Q: What does RPBE//rev-vdW-DF2 give for CH3CC(ads) → CH2CC(ads) + H(ads) on ε-TaN(10-11) (N termination)?
A: The Ea from the adsorbed reactant is 0.54 eV.